Formula & Case & Theory & Remark & Result \\
\hline
the gas-phase reaction CH2CCO → CH2C + CO & - & a collision-limit estimate on r2SCAN-D4//PBE0-D3(BJ) with Lindemann falloff & not checked against measurements & log k upper limit (base 10, k in s⁻¹) at 300 °C and 100 Pa N$_2$ -7.2 \\
the reaction IrCp(CO)2(g) + 25/4 O2(g) → Ir(s) + 5 CO2(g) + 2 CO(g) + 5/2 H2O(g) & - & RPBE//rev-vdW-DF2 & this method missed its lab check, putting depositions too far uphill & electronic energy change of the reaction, ΔE -24.68 eV; ΔG at 200 °C with each gas at 1 bar -25.94 eV; ΔG at 300 °C with each gas at 1 bar -26.22 eV; ΔG at 400 °C with each gas at 1 bar -26.50 eV \\
Ru (0001), bare & reaction Ta(NMe2)5 → C10H29N5Ta* + H* (by C-H scission; Ta(NMe2)5 = pentakis(dimethylamido)tantalum) at a full inhibitor layer of acetylacetone (enol) (bound by Hacac → C5H7O2* + ½ H2; 2.5 per nm²), in-plane cell area 1.57 nm² & optB88-vdW//r2SCAN+rVV10 & not checked against measurements; a product has no bond to the surface, and might desorb & energy change of reaction from isolated reactants to adsorbed products -0.27 eV \\
underdense amorphous InGaZnO$_4$ of density 5.53 g/cm³ & In atom (bonded to 5 O; 3.29 Å from the defect) at an O vacancy holding two H (charge 0; as two H on metals; the missing O was bonded to 1 In, 1 Ga and 1 Zn; nearest metals Zn at 2.6 Å, In at 2.6 Å, Ga at 2.7 Å, Zn at 2.9 Å and Zn at 3.2 Å) & r²SCAN & such values missed their lab check, which had only other elements; a learned potential made the glass & ¹¹⁵In C_Q 252 MHz; electric field gradient asymmetry parameter 0.58 \\
gas-phase reaction Ti(NMe2)3(OH) → Ti(NMe2)2(OH) + NMe2 & - & r2SCAN-D4//PBE0-D3(BJ) & not checked against measurements & bond-breaking enthalpy at 298 K 317.6 kJ mol⁻¹ \\
half-Heusler CaAuBi & r2SCAN lattice parameters and atomic positions & r2SCAN + Boltzmann transport with a constant mean free path & this method missed its lab check; without dispersion, so weakly bound layers or chains may lie too far apart & Hall carrier concentration n$_H$ at 295 K (from the magnitude of the mean R$_H$) 0.0897 ×10²² cm⁻³; 295 K Hall mobility per nm of MFP 7.30 cm²/Vs \\
gaseous FeCp & name: (cyclopentadienyl)iron & r2SCAN-D4//ωB97X-D3(BJ) & not checked against measurements & anion VDE 0.86 eV \\
VOCl$_3$ + BH$_3$ → VH(BH$_2$O)Cl$_3$ (addition, gas phase) & - & ωB97M-V//ωB97X-D3(BJ) & - & Eckart tunnelling correction κ for the highest-energy TS at 100 °C 1; Eckart tunnelling correction κ for the highest-energy TS at 200 °C 1; Eckart tunnelling correction κ for the highest-energy TS at 300 °C 1; Eckart tunnelling correction κ for the highest-energy TS at 400 °C 1 \\